DFT results

When rhombohedral Sr2CaTeO6 [R-3] is calculated with r2SCAN, the maximum phonon wavenumber is 749 cm-1, the maximum longitudinal phonon frequency at the Gamma point is 749 cm-1, the mean phonon frequency is 324 cm-1, the Debye temperature θD from the average phonon frequency is 622 K, the largest gap in the phonon spectrum is 124 cm-1 and the zero-point energy correction is 60.3 meV/atom.

We ran r2SCAN on monoclinic La4FeOS6 [Cm] and found that its maximum phonon wavenumber is 416 cm-1, its maximum longitudinal phonon frequency at the Gamma point is 412 cm-1, its mean phonon frequency is 186 cm-1, its Debye temperature θD from the average phonon frequency is 358 K, its largest gap in the phonon spectrum is 19 cm-1 and its zero-point energy correction is 34.7 meV/atom.

We ran r2SCAN+U on triplite Mn2(PO4)F and found that its maximum phonon wavenumber is 1129 cm-1, its maximum longitudinal phonon frequency at the Gamma point is 1126 cm-1, its mean phonon frequency is 410 cm-1, its Debye temperature θD from the average phonon frequency is 786 K, its largest gap in the phonon spectrum is 336 cm-1 and its zero-point energy correction is 76.2 meV/atom.

When orthorhombic Pr2Cu2O5 [Pbam] is calculated with r2SCAN, the maximum phonon wavenumber is 692 cm-1, the maximum longitudinal phonon frequency at the Gamma point is 692 cm-1, the mean phonon frequency is 287 cm-1, the Debye temperature θD from the average phonon frequency is 551 K, the largest gap in the phonon spectrum is 9 cm-1 and the zero-point energy correction is 53.5 meV/atom.

When orthorhombic NbN2F5 [Imm2] is calculated with r2SCAN+rVV10, the maximum phonon wavenumber is 2417 cm-1, the mean phonon frequency is 348 cm-1, the Debye temperature θD from the average phonon frequency is 668 K, the largest gap in the phonon spectrum is 1664 cm-1, the zero-point energy correction is 64.8 meV/atom and the cV(298 K) is 0.745 J/g·K.

When sodalite-type Li4Al3Si3O12Cl is calculated with r2SCAN, the maximum phonon wavenumber is 1052 cm-1, the maximum longitudinal phonon frequency at the Gamma point is 1052 cm-1, the mean phonon frequency is 481 cm-1, the Debye temperature θD from the average phonon frequency is 923 K, the largest gap in the phonon spectrum is 119 cm-1 and the zero-point energy correction is 89.4 meV/atom.

When baddeleyite-type TiO2 [P21/c] is calculated with r2SCAN, the maximum phonon wavenumber is 847 cm-1, the maximum longitudinal phonon frequency at the Gamma point is 847 cm-1, the mean phonon frequency is 416 cm-1, the Debye temperature θD from the average phonon frequency is 799 K, the largest gap in the phonon spectrum is 0 cm-1 and the zero-point energy correction is 77.5 meV/atom. Measurements on TiO2 (rutile, P42/mnm) find a Debye temperature of 758 K (single crystal, calorimetric, low-temperature limit, helium range).

When orthorhombic CrVO4 [Cmcm] is calculated with r2SCAN+U, the maximum phonon wavenumber is 1002 cm-1, the maximum longitudinal phonon frequency at the Gamma point is 998 cm-1, the mean phonon frequency is 432 cm-1, the Debye temperature θD from the average phonon frequency is 828 K, the largest gap in the phonon spectrum is 111 cm-1 and the zero-point energy correction is 80.3 meV/atom.

When tetragonal Ag2ScGaS4 [I-4] is calculated with r2SCAN, the maximum phonon wavenumber is 410 cm-1, the maximum longitudinal phonon frequency at the Gamma point is 410 cm-1, the mean phonon frequency is 190 cm-1, the Debye temperature θD from the average phonon frequency is 365 K, the largest gap in the phonon spectrum is 35 cm-1 and the zero-point energy correction is 35.4 meV/atom.

When orthorhombic Hg2CdTe2Se [Cmc2_1] is calculated with r2SCAN+rVV10 (remark: may be too low, without LO-TO splitting), the maximum phonon wavenumber is 186 cm-1.

When rhombohedral Mg2FeTaO6 [R3] is calculated with r2SCAN+U, the maximum phonon wavenumber is 802 cm-1, the maximum longitudinal phonon frequency at the Gamma point is 801 cm-1, the mean phonon frequency is 381 cm-1, the Debye temperature θD from the average phonon frequency is 731 K, the largest gap in the phonon spectrum is 70 cm-1 and the zero-point energy correction is 70.8 meV/atom.

When trigonal Ge3Si2O(PO4)6 [P-31c] is calculated with r2SCAN, the maximum phonon wavenumber is 1299 cm-1, the mean phonon frequency is 551 cm-1, the Debye temperature θD from the average phonon frequency is 1056 K, the largest gap in the phonon spectrum is 218 cm-1, the zero-point energy correction is 102.4 meV/atom and the cV(298 K) is 0.632 J/g·K.